Task: estimate the DFT (PBEsol) result for NiRu7 [#187] (-1% equibiaxial strain in (10-10)).
Answer: reflectance at 589 nm 70.27 %, real part of the complex refractive index at 589 nm 4.902, 589 nm extinction coefficient 5.578, real part of the complex refractive index at 193 nm 0.766 and 193 nm extinction coefficient 2.693

Q: What does DFT (PBEsol) give for Nb3MoRu2 [#123] (uniaxially strained by -1.5% along [001])?
A: The reflectance at 589 nm is 66.33 %, the real part of the complex refractive index at 589 nm is 4.223, the 589 nm extinction coefficient is 4.785, the real part of the complex refractive index at 193 nm is 0.923 and the 193 nm extinction coefficient is 3.137.

Task: estimate the DFT (PBEsol) result for HfTiRhAu3 [#99].
Answer: reflectance at 589 nm 49.66 %, real part of the complex refractive index at 589 nm 3.878, 589 nm extinction coefficient 2.650 and 193 nm extinction coefficient 2.291

Q: What does DFT (PBEsol) give for Sr2CrTaO6 [#127] (remark: not the ground state)?
A: The reflectance at 589 nm is 20.68 %, the real part of the complex refractive index at 589 nm is 2.665, the 589 nm extinction coefficient is 0.088, the real part of the complex refractive index at 193 nm is 1.755 and the 193 nm extinction coefficient is 1.254.

Task: estimate the DFT (PBEsol) result for Co4IrPtNi2Al8 [#42] (using the Ru4IrPtNi2Al8 cell parameters).
Answer: reflectance at 589 nm 45.69 %, real part of the complex refractive index at 589 nm 2.495, 589 nm extinction coefficient 2.482, real part of the complex refractive index at 193 nm 1.892 and 193 nm extinction coefficient 2.361

Q: What does DFT (PBEsol) give for La2PdAs2 [#194]?
A: The reflectance at 589 nm is 38.67 %, the real part of the complex refractive index at 589 nm is 3.476, the 589 nm extinction coefficient is 1.623, the real part of the complex refractive index at 193 nm is 1.678 and the 193 nm extinction coefficient is 2.298.

Task: estimate the DFT (PBEsol) result for tetragonal AgInSe2 (uniaxially strained by +1.6% along [001]).
Answer: reflectance at 589 nm 32.18 %, real part of the complex refractive index at 589 nm 2.994, 589 nm extinction coefficient 1.306, real part of the complex refractive index at 193 nm 1.680 and 193 nm extinction coefficient 1.943
When unstrained AgInSe2 (chalcopyrite, I-42d) is measured, the refractive index is 2.62 (at 10600 nm).

Q: What does DFT (PBEsol) give for VNbGe2 [#187] (5 GPa)?
A: The reflectance at 589 nm is 42.51 %, the real part of the complex refractive index at 589 nm is 3.198, the real part of the complex refractive index at 193 nm is 2.292 and the 193 nm extinction coefficient is 2.644.

Task: estimate the HSE06+BSE result for MgTe [P42/mnm] (-1% uniaxial strain along [100]).
Answer: reflectance at 589 nm 21.58 % and real part of the complex refractive index at 589 nm 2.735

Task: estimate the DFT (PBEsol) result for RbIrF6 [#166] (using the KIrF6 cell parameters).
Answer: reflectance at 589 nm 10.67 %, real part of the complex refractive index at 589 nm 1.970, 589 nm extinction coefficient 0.001, real part of the complex refractive index at 193 nm 2.312 and 193 nm extinction coefficient 0.316

Q: What does r2SCAN meta-GGA give for VBBiO [#129]?
A: The reflectance at 589 nm is 61.41 %, the real part of the complex refractive index at 589 nm is 3.765, the 589 nm extinction coefficient is 4.040, the real part of the complex refractive index at 193 nm is 0.695 and the 193 nm extinction coefficient is 1.802.

Q: What does DFT (PBEsol) give for Ti2Ru2In [#127] (using the Ti2Ni2In cell parameters)?
A: The reflectance at 589 nm is 61.35 %, the 589 nm extinction coefficient is 3.844 and the real part of the complex refractive index at 193 nm is 1.006.